Calculated properties

r²SCAN+U predicts that Cr2TiO4 [#141] (at 300 K) has a median group velocity vg of the heat carriers in the direction of maximum thermal conductivity of 2.5 km s⁻¹ and a κ-weighted median phonon lifetime for transport along the most conductive direction of 4.8 ps.

DFT (r2SCAN) predicts that Zn3As2O6 [P21/c] (at 300 K) has a κ-weighted median phonon group velocity for transport along the least conductive direction of 1.2 km s⁻¹ and a κ-weighted median phonon lifetime for transport along the least conductive direction of 15 ps.

DFT (r2SCAN) gives MoPt2-type VPt2 (at 300 K) a κ-weighted median phonon group velocity for transport along the least conductive direction of 1.7 km s⁻¹ and a κ-weighted median phonon lifetime for transport along the least conductive direction of 12 ps.

r²SCAN+rVV10 predicts that BiInTe [#62] (at 600 K) has a κ-weighted median phonon group velocity for transport along the least conductive direction of 0.78 km s⁻¹ and a κ-weighted median phonon lifetime for transport along the least conductive direction of 21 ps.

r²SCAN+rVV10 gives EuAl2Se4 [#66] (at 300 K) a κ-weighted median phonon group velocity for transport along the least conductive direction of 1.5 km s⁻¹ and a κ-weighted median phonon lifetime for transport along the least conductive direction of 13 ps.

r²SCAN+rVV10 gives K2NaGaP2 [#72] (at 300 K) a median group velocity vg of the heat carriers in the direction of maximum thermal conductivity of 1.9 km s⁻¹ and a κ-weighted median phonon lifetime for transport along the most conductive direction of 7.2 ps.

DFT (r2SCAN) predicts that Sr2NH [#166] (at 300 K) has a κ-weighted median phonon group velocity for transport along the least conductive direction of 2.0 km s⁻¹ and a κ-weighted median phonon lifetime for transport along the least conductive direction of 60 ps.

DFT (r2SCAN) predicts that Gd2HfO5 [Pnma] (at 300 K) has a κ-weighted median phonon group velocity for transport along the least conductive direction of 1.7 km s⁻¹ and a κ-weighted median phonon lifetime for transport along the least conductive direction of 31 ps.

r²SCAN+rVV10 gives PdS2 [#12] (at 300 K) a κ-weighted median phonon group velocity for transport along the least conductive direction of 1.2 km s⁻¹ and a κ-weighted median phonon lifetime for transport along the least conductive direction of 35 ps.

r²SCAN+rVV10 predicts that IrSbSe4 [C2/m] (at 600 K) has a median group velocity vg of the heat carriers in the direction of maximum thermal conductivity of 2.1 km s⁻¹ and a κ-weighted median phonon lifetime for transport along the most conductive direction of 11 ps.

DFT (r2SCAN) gives calcium ferrite-type SrIn2O4 (at 300 K) a κ-weighted median phonon group velocity for transport along the least conductive direction of 2.3 km s⁻¹ and a κ-weighted median phonon lifetime for transport along the least conductive direction of 14 ps.

DFT (r2SCAN) predicts that Ge2TeS [#11] (at 300 K) has a κ-weighted median phonon group velocity for transport along the least conductive direction of 0.90 km s⁻¹ and a κ-weighted median phonon lifetime for transport along the least conductive direction of 3.5 ps.

DFT (r2SCAN) predicts that KMgP [P4/nmm] (at 600 K) has a median group velocity vg of the heat carriers in the direction of maximum thermal conductivity of 2.2 km s⁻¹ and a κ-weighted median phonon lifetime for transport along the most conductive direction of 2.9 ps.

r²SCAN+U gives GaV2O5 [C2/c] (at 300 K) a median group velocity vg of the heat carriers in the direction of maximum thermal conductivity of 2.5 km s⁻¹ and a κ-weighted median phonon lifetime for transport along the most conductive direction of 1.7 ps.

DFT (r2SCAN) predicts that Y2BiO2 [#139] (at 600 K) has a κ-weighted median phonon group velocity for transport along the least conductive direction of 1.7 km s⁻¹ and a κ-weighted median phonon lifetime for transport along the least conductive direction of 6.3 ps.

r²SCAN+rVV10 predicts that RhSbSe4 [#12] (at 300 K) has a median group velocity vg of the heat carriers in the direction of maximum thermal conductivity of 2.1 km s⁻¹ and a κ-weighted median phonon lifetime for transport along the most conductive direction of 24 ps.

r²SCAN+U predicts that SrNi2O4 [#11] (at 600 K) has a median group velocity vg of the heat carriers in the direction of maximum thermal conductivity of 2.4 km s⁻¹ and a κ-weighted median phonon lifetime for transport along the most conductive direction of 1.5 ps.

DFT (r2SCAN) predicts that NiCr3S6 [#148] (at 600 K) has a median group velocity vg of the heat carriers in the direction of maximum thermal conductivity of 2.6 km s⁻¹ and a κ-weighted median phonon lifetime for transport along the most conductive direction of 4.3 ps.

r²SCAN+rVV10 predicts that Tm(OH)2Cl [#11] (at 300 K) has a median group velocity vg of the heat carriers in the direction of maximum thermal conductivity of 1.9 km s⁻¹ and a κ-weighted median phonon lifetime for transport along the most conductive direction of 6.5 ps.

r²SCAN+rVV10 gives KNdS2 [#166] (at 600 K) a κ-weighted median phonon group velocity for transport along the least conductive direction of 1.6 km s⁻¹ and a κ-weighted median phonon lifetime for transport along the least conductive direction of 11 ps.

r²SCAN+rVV10 predicts that GaS [#160] (at 600 K) has a κ-weighted median phonon group velocity for transport along the least conductive direction of 1.5 km s⁻¹ and a κ-weighted median phonon lifetime for transport along the least conductive direction of 39 ps.

r²SCAN+rVV10 gives Mn2HfSe6 [#12] (at 300 K) a κ-weighted median phonon group velocity for transport along the least conductive direction of 1.2 km s⁻¹ and a κ-weighted median phonon lifetime for transport along the least conductive direction of 64 ps.

r²SCAN+rVV10 gives PrBr3 [#176] (at 300 K) a median group velocity vg of the heat carriers in the direction of maximum thermal conductivity of 1.5 km s⁻¹ and a κ-weighted median phonon lifetime for transport along the most conductive direction of 4.4 ps.

DFT (r2SCAN) predicts that Al6(BO3)5F3 [P63/m] (at 300 K) has a κ-weighted median phonon group velocity for transport along the least conductive direction of 3.2 km s⁻¹ and a κ-weighted median phonon lifetime for transport along the least conductive direction of 13 ps.